Computed values

Task: estimate the r2SCAN+rVV10 result for LiAcPuTe3 (P2_1/m).
Answer: ΔE_f -1.5 eV atom⁻¹

Q: What does DFT (r2SCAN) give for CaYPt (C2/m)?
A: The ΔE_f is -0.9 eV atom⁻¹.

Q: What does DFT (r2SCAN) give for Mn4Ge2CN (P-3m1)?
A: The ΔE_f is -0.2 eV atom⁻¹.

Task: estimate the DFT (r2SCAN) result for BaLaCu2O5 (P4/mmm).
Answer: ΔE_f -2.1 eV atom⁻¹

Task: estimate the DFT (r2SCAN) result for CrRh4 (I4/m).
Answer: ΔE_f -0.1 eV atom⁻¹

Task: estimate the DFT (r2SCAN) result for LaIn2Ge2 (P-3m1).
Answer: ΔE_f -0.5 eV atom⁻¹

Q: What does DFT (r2SCAN) give for MnFeNiAl (F-43m)?
A: The ΔE_f is -0.3 eV atom⁻¹.

Q: What does DFT (r2SCAN) give for CaAu2Ge (Cmcm)?
A: The ΔE_f is -0.6 eV atom⁻¹.

Q: What does DFT (r2SCAN) give for Sc3HfZn4 (P4/mmm)?
A: The ΔE_f is -0.4 eV atom⁻¹.

Task: estimate the r2SCAN+rVV10 result for AgTe (C2/m).
Answer: ΔE_f 0.0 eV atom⁻¹

Task: estimate the DFT (r2SCAN) result for Fe2AlB2 (Cmmm).
Answer: ΔE_f -0.3 eV atom⁻¹

Q: What does DFT (r2SCAN) give for CaYPd4Al2 (P-6m2)?
A: The ΔE_f is -0.9 eV atom⁻¹.

Task: estimate the DFT (r2SCAN) result for Mn7ZnN2 (P4/mmm).
Answer: ΔE_f -0.4 eV atom⁻¹

Q: What does DFT (r2SCAN) give for CsGdBeF6 (P2_1/m)?
A: The ΔE_f is -3.9 eV atom⁻¹.

Task: estimate the DFT (r2SCAN) result for Li3Ca2NpS6 (C2/m).
Answer: ΔE_f -1.8 eV atom⁻¹

Q: What does DFT (r2SCAN) give for Pr3Au6Sn5 (Pmmn)?
A: The ΔE_f is -0.7 eV atom⁻¹.